With MACE-MPA-0+D3(BJ) (machine-learned potential), we obtain for Cu<sub>2</sub>MnI<sub>4</sub> in Fmm2, orthorhombic a formation energy of -0.50 eV per atom.
Calculations on Ge<sub>3</sub>Si<sub>6</sub>C in R3m, rhombohedral (-1% isotropic strain within the (0001) plane) with GGA-PBEsol yield a volume of 18.5 Å³ per atom.
With r²SCAN, we obtain for Sr<sub>3</sub>Ta<sub>2</sub>TiO<sub>9</sub> in P-3m1, trigonal (-0.8% uniaxial strain parallel to [11-20]) a density of states within about 0.4 eV of the Fermi level of 0.228 states/eV per atom, an energy relative to the unstrained cell of 0.610 meV/atom and a uniaxial stress, positive in tension of -1.913 GPa.
Calculations on SiC<sub>2</sub>N<sub>4</sub> in Pn-3m, cubic (+2% isotropic strain within the (001) plane) with HSE yield a calculated band gap of 5.60 eV.